Simulation summary

## AuFePd₃ in C2/c, #15
EAM (force field) results
remark: without LO-TO splitting
highest zone-center phonon: 212 cm⁻¹

## AlAsInSb in P3m1, #156, neutral antisite Al on the As sublattice, supercell of 36 atoms
CAM-B3LYP results
largest spin moment on one atom: 0.163 μB

## Al₃InN₆Sc₂ in P3̄m1, #164, neutral N self-interstitial, supercell of 48 atoms
B1WC results
calculated widest gap near the Fermi level: 1.305 eV
calculated gap between filled and empty levels: 0.000 eV
net spin moment of the cell: 1 μB
largest spin moment on one atom: 0.229 μB

## Nb in Cccm, (001) surface, 4.8 Å film
HSE06 results
calculated band gap: 0.00 eV
experiment: bulk Nb (phase not stated): band gap 0 eV (a metal, no gap)

## CoGeLa in P4/nmm, #129, neutral Ge vacancy, supercell of 24 atoms
PBEsol results
remark: doubtful
net spin moment of the cell: 0.768 μB

## Al₄CdSSb₄ (112̄0) surface in R3m, #160, 4.3 Å thick film
WC results
remark: doubtful: it includes the strain energy of another functional's geometry
surface energy: 0.51 J/m²

## Nb₂S₅Te₃W₂ in Pm, #6, substitutional vanadium on the Nb site (4-fold site), 1 out of 4
MACE-MPA-0 (machine-learned potential) results
remark: doubtful: it includes the strain energy of another functional's geometry
substitution energy: 0.59 eV

## Al₃As₂P in Imm2, #44, substitutional Ti on the Al site (next to 2 As and 2 P), 1 out of 15
LDA results
net spin moment of the cell: 1 μB
largest spin moment on one atom: 0.999 μB

## δ-AuSn in P63/mmc, Mo substituting for Sn, 1 in 16
SevenNet-l3i5 (machine-learned potential) results
substitution energy: 2.84 eV

## B₂Fe₃ (101) surface in P4/mbm, #127, 7.5 Å thick film
HSE06 results
calculated band gap: 0.00 eV

## delta′-NTi₂, substitutional In on the Ti site, 1 out of 20
PBEsol results
substitution energy: 3.54 eV

## Sr2Ga2Ge in C2/m
HISS results
density of states within about 0.2 eV of the Fermi level: 0.225 states/eV per atom

## CrNi₅ (101) surface in P4/mmm, #123, 9.5 Å thick film
HSE06 results
remark: doubtful: it includes the strain energy of another functional's geometry
surface energy: 1.52 J/m²

## Rh in R-3m, (0001) surface, 6.5 Å film
PBEsol results
surface energy: 2.31 J/m²

## Ca4Cu in Cc, Zn substituting for Cu, 1 in 6
HSE06 results
density of states within about 0.4 eV of the Fermi level: 0.750 states/eV per atom

## tetragonal MnRh₂Sb (100) surface, 8.2 Å thick film
PBEsol results
surface energy: 1.67 J/m²